BEEF-vdW run on monoclinic Ba₂V₃O₉ (P2₁), +1% biaxial strain in the (001) plane, other dimensions held finished: maximum spin magnetic moment on a single atom = 0.938 μ_B
HLE17 run on trigonal RbSi (P3m1) finished: electronic DOS in a window of about ±0.2 eV centered on the Fermi energy = 0.342 states/eV per atom, mean Fermi speed = 3.158 10⁵ m/s